Calculations on Sr<sub>2</sub>HfZrO<sub>6</sub> in P2<sub>1</sub>/c ((001) in-plane biaxial strain of +2.4%, no out-of-plane cell relaxation) with PBE (remark: doubtful) yield a hole eff. mass (directional harmonic avg.) of 4.638 mₑ.
With PBE, we obtain for Ba3HfTi2O9 in Pmm2 (+1.6% biaxial strain in the (001) plane, other dimensions held) (remark: doubtful) a hole eff. mass (directional harmonic avg.) of 1.341 mₑ.